[r2SCAN+D4] In2SbBi (P-4m2), Al substituting for In, 1 in 16: ΔE_sub = 0.11 eV
[DFT (PBEsol)] delta-hafnium nitride, Au incorporated on the Hf sublattice, 1 in 27: ΔE_sub = 6.37 eV
[MS1] Ga3Al2BAs6 (P1), Cd substituting for Al (site 1 of 2), 1 in 4 (remark: doubtful: it includes the strain energy of another functional's geometry): ΔE_sub = 1.82 eV
[HSE06 hybrid DFT] CsAuZnTe2 (C2/m), Cu substituting for Zn, 1 in 6 (remark: doubtful: it includes the strain energy of another functional's geometry): ΔE_sub = 1.52 eV
[r2SCAN meta-GGA] B1 scandium nitride, Zr incorporated on the Sc sublattice, 1 in 16: ΔE_sub = -0.18 eV
[mBEEF] NaLa2FeO6 (R-3), Co substituting for Fe, 1 in 4 (remark: doubtful: it includes the strain energy of another functional's geometry): ΔE_sub = 2.03 eV
[rev-vdW-DF2] Pt2S2SeTe (P21/m), Cl substituting for S (site 1 of 2), 1 in 8: ΔE_sub = 0.30 eV
[HSE06 hybrid DFT] Mg2Ca6Sr (P4/mmm, No. 123), La incorporated on the Ca sublattice (site 2 of 3), 1 in 24: ΔE_sub = 0.22 eV
[PET-OMat-S (machine-learned potential)] AlNiY3S7 (P63, No. 173), P incorporated on the S sublattice (site 3 of 3), 1 in 14: ΔE_sub = 1.51 eV
[BLYP] BiNiAu (F-43m, No. 216), Al incorporated on the Ni sublattice, 1 in 8 (remark: doubtful: it includes the strain energy of another functional's geometry): ΔE_sub = -0.70 eV
[r2SCAN meta-GGA] PtLaAs (P63/mmc, No. 194), Al incorporated on the As sublattice, 1 in 12: ΔE_sub = 1.29 eV
[rev-vdW-DF2] Ag2BaGeSe4 (I222, No. 23), Ga incorporated on the Ge sublattice, 1 in 4 (remark: doubtful: it includes the strain energy of another functional's geometry): ΔE_sub = -0.71 eV
[HSE06 hybrid DFT] Ga4RhIr2 (I4/mmm, No. 139), Ag incorporated on the Rh sublattice, 1 in 4 (remark: doubtful: it includes the strain energy of another functional's geometry): ΔE_sub = 2.36 eV
[r2SCAN+D3(BJ)] 1T-VSe2 (P-3m1), P substituting for Se, 1 in 18: ΔE_sub = 1.19 eV
[DFT (PBEsol)] Li2PdTeO6 (R3), Br substituting for Te, 1 in 4: ΔE_sub = 6.00 eV
[DFT-LDA] Al4Ni2PtCo (P4mm, No. 99), Ir incorporated on the Co sublattice, 1 in 4 (remark: doubtful: it includes the strain energy of another functional's geometry): ΔE_sub = -0.64 eV
[DFT (PBEsol)] antiferroelectric sodium cyanide (Pmmn, No. 59), O incorporated on the N sublattice, 1 in 16: ΔE_sub = -0.16 eV
[PET-OMat-S (machine-learned potential)] LaYb3S6 (P21/m), Cl substituting for S (site 1 of 6), 1 in 24: ΔE_sub = -0.45 eV
[r2SCAN meta-GGA] Ga5Ba3 (P63/mmc, No. 194), Sr incorporated on the Ba sublattice (18-fold site), 1 in 12: ΔE_sub = 0.33 eV
[r2SCAN meta-GGA] CrPt9Ga2 (P4/mmm), Si substituting for Ga, 1 in 8: ΔE_sub = 0.21 eV
[SevenNet-l3i5 (machine-learned potential)] NbTaCu6Se8 (I-4m2, No. 119), P incorporated on the Se sublattice (next to 3 Cu and 1 Ta), 1 in 16: ΔE_sub = 0.85 eV
[DFT (PBEsol)] Ge5Si (P31m, No. 157), In incorporated on the Si sublattice, 1 in 6 (remark: doubtful): ΔE_sub = 0.57 eV
[r2SCAN+rVV10+SOC] AlRh5 (Cmmm, No. 65), In incorporated on the Al sublattice, 1 in 6 (remark: doubtful: it includes the strain energy of another functional's geometry): ΔE_sub = 1.27 eV
[r2SCAN+D3(BJ)] Sn3Ti2S6Se4 (P3m1, No. 156), As incorporated on the Se sublattice (site 1 of 4), 1 in 12: ΔE_sub = 1.72 eV